DFT results

crystal	space group	case	method	remark	formation energy [eV]
hafnium tantalum carbide HfTa5C6	C2/m	neutral interstitial C, supercell size: 36 atoms, reference: pure elements	PBEsol	-	5.0
NbRb3Se3Te	R3m	neutral interstitial Nb, supercell size: 32 atoms, reference: pure elements	PET-OMat-S (machine-learned potential)	-	2.2
intermetallic Sc4Ag2ZnAl	R-3m	neutral Ag on the Zn site, supercell size: 32 atoms, reference: pure elements	SCAN+rVV10	doubtful: it includes the strain energy of another functional's geometry	0.1
Zr2MoSi6	C222	neutral Si vacancy (next to 3 Mo, 5 Si and 2 Zr), 36-atom cell, from the pure elements	PBEsol	-	2.7
Mg2Au9Ag	P4/mmm	neutral Ag vacancy, 48-atom cell, from the pure elements	LDA	doubtful: it includes the strain energy of another functional's geometry	1.5
Zr8CO3	C2/m	neutral interstitial C, supercell size: 36 atoms, reference: pure elements	PBEsol	-	-1.7
Au	R-3m	neutral O interstitial, 27-atom cell, from the pure elements	r2SCAN+D3(BJ)	doubtful	1.4
YSO	Cmce	neutral Y vacancy, supercell size: 36 atoms, reference: pure elements	r2SCAN-L	doubtful: it includes the strain energy of another functional's geometry	9.8
Fe2YGeP	I4mm	neutral Ge on the P site, supercell size: 25 atoms, reference: pure elements	HSE06	doubtful: it includes the strain energy of another functional's geometry	1.8
rubidium thallium fluoride Rb4TlF5	I4	neutral Tl vacancy, supercell size: 40 atoms, reference: pure elements	r2SCAN	-	2.2
MgSc2Sn	P4/mmm	neutral Mg-on-Sn antisite, 32-atom cell, from the pure elements	HSE06	doubtful: it includes the strain energy of another functional's geometry	1.7
intermetallic SrAu3Sn3	Pmmn	neutral Au vacancy (6-fold site), supercell size: 28 atoms, reference: pure elements	r2SCAN+SOC	doubtful: it includes the strain energy of another functional's geometry	0.7
Cd2Mg2Se3Te	R3m	neutral Cu interstitial, supercell size: 32 atoms, reference: pure elements	LDA	doubtful: it includes the strain energy of another functional's geometry	2.1
barium copper oxide BaCu2O3	Cmmm	neutral O vacancy (3-fold site), supercell size: 36 atoms, reference: pure elements	LDA	doubtful: it includes the strain energy of another functional's geometry	2.4
tungsten aluminum carbide WAlC2	P3m1	neutral C on the Al site, supercell size: 36 atoms, reference: pure elements	r2SCAN	-	4.0
V3Ti4C2N5	P-1	neutral Ti vacancy (site 1 of 2), supercell size: 28 atoms, reference: pure elements	HSE06	doubtful: it includes the strain energy of another functional's geometry	3.7
B3N2As	P3m1	neutral B on the As site (site 2 of 2), supercell size: 48 atoms, reference: pure elements	HSE06	doubtful: it includes the strain energy of another functional's geometry	-3.1
intermetallic TiAuZnGa	Pmmm	neutral Ga on the Au site, supercell size: 32 atoms, reference: pure elements	PBEsol	-	-0.3
Zn8S3Te5	Pm	neutral S vacancy (site 3 of 3), 32-atom cell, from the pure elements	PET-OMat-S (machine-learned potential)	-	3.3
TiCuAl	Amm2	neutral Cu-on-Ti antisite (next to 5 Al, 7 Cu and 4 Ti), 36-atom cell, from the pure elements	r2SCAN	-	1.3
Ti5Nb3C4	Cm	neutral Ti vacancy (site 1 of 4), 24-atom cell, from the pure elements	HSE06	doubtful: it includes the strain energy of another functional's geometry	4.7
Sc3P2Bi	P63/mmc	neutral Sc vacancy (3-fold site), supercell size: 36 atoms, reference: pure elements	r2SCAN+SOC	-	3.6
GaB2P3	Cm	neutral P vacancy (site 1 of 6), supercell size: 24 atoms, reference: pure elements	PBEsol	doubtful: the cell, or its vacuum, may be too small for this result	4.3
hafnium tantalum carbide HfTa5C5	C2/m	neutral Ta vacancy (site 1 of 3), supercell size: 33 atoms, reference: pure elements	r2SCAN	-	3.6
ZnCdSSe	R3m	neutral Zn vacancy (site 2 of 4), supercell size: 48 atoms, reference: pure elements	r2SCAN	-	4.1
sodium barium tantalum oxide NaBa3Ta2O9	P-3m1	neutral Ba vacancy (site 2 of 2), supercell size: 45 atoms, reference: pure elements	PBEsol	-	9.1
potassium aluminum oxide K3AlO3	C2/m	neutral Al vacancy, supercell size: 28 atoms, reference: pure elements	PBEsol+D3	doubtful: it includes the strain energy of another functional's geometry	11.2
technetium silicide TcSi	P213	neutral Si vacancy, 32-atom cell, Tc-rich growth conditions	r2SCAN	-	2.2
Rb2ThCl2I4	C2/m	neutral Rb vacancy, 36-atom cell, from the pure elements	r2SCAN+rVV10	doubtful: it includes the strain energy of another functional's geometry	4.9
SnB2TiO6	R-3	neutral O interstitial, 40-atom cell, from the pure elements	PBEsol	-	-0.5
intermetallic La5Rh2Au	Fmmm	neutral Au on the Rh site (site 1 of 2), supercell size: 32 atoms, reference: pure elements	PET-OMat-S (machine-learned potential)	-	0.2
hafnium zirconium platinum antimonide HfZr2Pt4Sb4	I-42m	neutral Sb vacancy (4-fold site), supercell size: 33 atoms, reference: pure elements	vdW-DF2	doubtful: it includes the strain energy of another functional's geometry	2.2